Q: What does HISS give for the (11-20) surface of YAgOSe (R-3m) (3.9 Å film) (remark: doubtful: it includes the strain energy of another functional's geometry)?
A: The surface formation energy is 0.6 J/m².

Task: estimate the r²SCAN result for a neutral vacancy on the titanium sublattice (V(Ti)) in dititanium carbide (#227) (24-atom host supercell).
Answer: average nearest-neighbor outward relaxation at the defect site 0.075 Å and max. displacement of host atoms 0.080 Å

Q: What does optPBE-vdW give for gold incorporated on the copper sublattice (Au(Cu)) (6-fold site) in Ni3Cu3S8 (#166) (1-in-6 replacement) (remark: doubtful: it includes the strain energy of another functional's geometry)?
A: The energy of substitution is 0.7 eV.

Task: estimate the HSE06 result for ZrPd7As2 (I4/mmm) (remark: doubtful: it includes the strain energy of another functional's geometry).
Answer: formation enthalpy -0.7 eV per atom

Task: estimate the AM05 result for ruthenium incorporated on the titanium sublattice (Ru(Ti)) in geikielite (magnesium titanium trioxide) (#148) (1-in-14 replacement).
Answer: calculated E_LUMO − E_HOMO 0.000 eV

Task: estimate the rVV10 result for a neutral vacancy on the molybdenum sublattice (v(Mo)) (site 1 of 2) in Mo2VSnS8 (#156) (36-atom host supercell).
Answer: density of states N(E) averaged over approximately E_F ± 0.4 eV 0.260 states/eV per atom, near-E_F spin polarization -20.40 %, net spin magnetic moment per cell 2.546 Bohr magnetons and largest local magnetic moment (spin contribution) 0.826 Bohr magnetons

Q: What does N12-SX give for the CsAlSe2(1 1 0) surface (#40) (film 13.8 angstroms in thickness)?
A: The electron affinity (EA) is 2.1 eV.

Q: What does HSE06 give for EuFeO3 (#62) (remark: not the ground state; doubtful: the run may have ended in a false, metastable or unconverged electronic or spin state)?
A: The density of states N(E) averaged over approximately E_F ± 0.4 eV is 0.324 states/eV per atom and the near-E_F spin polarization is 100 %.

Q: What does r²SCAN give for Cu4Zn2Ge2S4Te3Se (#1)?
A: The volume per atom is 22 Å^3/atom.

Q: What does PET-MAD-S 1.6 (machine-learned potential) give for a neutral vacancy on the sulfur sublattice (V(S)) (site 6 of 6) in Cd7ZnS6Se2 (#156) (48-site supercell, all Δμ = 0 relative to the elemental phases)?
A: The formation energy E_f is 3.1 eV.

Q: What does r²SCAN give for the Ag3Zn3Al(0001) surface (#176) (film 8.9 angstroms in thickness) (remark: doubtful)?
A: The density of states N(E) averaged over approximately E_F ± 0.2 eV is 0.293 states/eV per atom.

Task: estimate the r2SCAN+rVV10 result for a neutral vacancy on the barium sublattice (V(Ba)) in BaIr (#166) (28-atom host supercell) (remark: doubtful).
Answer: density of states N(E) averaged over approximately E_F ± 0.4 eV 0.756 states/eV per atom and net spin magnetic moment per cell 12.01 Bohr magnetons